Simulation summary

formula & system & method & remark & net charge on As from ground-state IAO population analysis [e] \\
\hline
Al$_{2}$O$_{3}$ on In$_{0.5}$Ga$_{0.5}$As(001) with As termination & As atom (bonded to 1 Ga at 2.42 Å, 1 Al at 2.47 Å and 1 In at 2.66 Å; 5.5 Å from the defect's centre; 1.0 Å into the In0.5Ga0.5As from the interface) at a regular As-As bond with added 2 H (charge 0; 1.2 Å into the In0.5Ga0.5As from the interface) in a stack & HSE06 hybrid DFT & one small model of the interface; the alloy is an ordered stand-in; atoms move off their sites & -0.38 \\
Al2O3 on As-terminated GaAs(001) & As atom (bonded to 2 Ga at 2.48 to 2.54 Å and 1 As at 2.48 Å; 0.0 Å from the defect's centre; 1.2 Å into the GaAs from the interface) at an As dangling bond (backed by two Ga and one As) (charge -1; 1.2 Å into the GaAs from the interface) in a stack & HSE06 hybrid DFT & one small model of the interface & -0.10 \\
pseudomorphic Al0.25Ga0.75As on GaAs(001) & As atom (bonded to 1 Al at 2.43 Å and 3 Ga at 2.45 to 2.48 Å; 4.1 Å from the defect's centre; 4.9 Å into the Al0.25Ga0.75As from the interface) at Ga on As's site (charge -1; spin moment 1 μB; 4.9 Å into the Al0.25Ga0.75As from the interface) in a stack & HSE06 hybrid DFT & one small model of the interface; the alloy is an ordered stand-in; not converged with the cell's size & -0.14 \\